Calculated properties

According to HSE06, the (001) surface of Pb3SnTe4 (space group P4/mmm) (ending in SnTe over PbTe, from the bulk band edges) has an IP of 4.52 eV.
According to r2SCAN, the (11-2) facet of Gd5Ru2O12 (space group C2/m, monoclinic) (top layer O, then RuO4, from the bulk band edges) has an IP of 5.49 eV.
At the r2SCAN+rVV10 level, the (01-2) facet of Pd(AsF6)2 (space group P-1, triclinic) (top layer 2 F, then 4 F, from the bulk band edges) shows an IP of 9.95 eV.
According to r2SCAN, the (210) facet of Zn2SiO4 phase III (top layer O, then Zn and O, from the bulk band edges) has an IP of 7.68 eV.
According to HSE06, the (101) surface of Hf2N2S (space group Immm) (ending in Hf over N, from the bulk band edges) has an IP of 4.43 eV.
According to r2SCAN, the (001) facet of BiZn2VO6 (space group P-1, triclinic) (top layer O (out of VO2), then VO (out of VO2) and O, from the bulk band edges) has an IP of 7.86 eV.
At the r2SCAN+rVV10 level, the (001) facet of Hg3CdS4 (space group I-42m, tetragonal) (top layer a half layer of Hg, then 2 S, from the bulk band edges) shows an IP of 5.67 eV.
According to HSE06, the (001) facet of Ca5Ge3O11 (space group P-1, triclinic) (top layer a half layer of Ca, then O, from the bulk band edges) has an IP of 4.76 eV.
According to HSE06, the (001) facet of Rb3Cu2Cl7 (space group Ccce, orthorhombic) (top layer 2 Cl, then Rb3Cu2Cl3, from the bulk band edges) has an IP of 7.67 eV.
At the r2SCAN level, the (101) facet of tetragonal SiS2 (space group I-42d, tetragonal) (top layer a half layer of S, then S and Si, from the bulk band edges) shows an IP of 8.04 eV.
According to HSE06, the (102) facet of BeAl2SiN4 (space group I-42m, tetragonal) (top layer BeAl2SiN4, then BeAl2SiN4, from the bulk band edges) has an IP of 7.16 eV.
According to r2SCAN, the (110) surface of Cu2CdSiSe4 (space group Pmn21) (ending in CdSe over CuSe, from the bulk band edges) has an IP of 4.80 eV.
At the r2SCAN+U level, the (110) facet of MnF4 (space group I4_1/a, tetragonal) (top layer 2 F, then a half layer of F, a half layer of F and 2 Mn, from the bulk band edges) shows an IP of 11.29 eV.
At the r2SCAN level, the (01-12) surface of ScAl(BO3)2 (space group R-3) (ending in BO over 2 O, from the bulk band edges) shows an IP of 8.45 eV.
According to HSE06, the (010) facet of Ag3NbSe2S2 (space group Cmm2, orthorhombic) (top layer a half layer of Ag, then S, from the bulk band edges) has an IP of 5.20 eV.
At the r2SCAN level, the (001) facet of K4P2S6·4H2O (space group P2_1/c, monoclinic) (top layer O (out of SO), then S (out of SO) and 2 H, from the bulk band edges) shows an IP of 5.12 eV.